Computed values

According to r²SCANh, Sr4Ag6HgCd(AsO4)6 (P-1) has an atomic volume of 15 Å³/atom.
At the r2SCAN level, orthorhombic RhTaO<sub>4</sub> (Cmm2, No. 35) shows an atomic volume of 11 Å³/atom.
At the r²SCAN+D4 level, orthorhombic LaBiSb (Cmcm, No. 63) shows an atomic volume of 33 Å³/atom.
According to r2SCAN, Nb2Fe3Al3 (R-3m) has an atomic volume of 14 Å³/atom.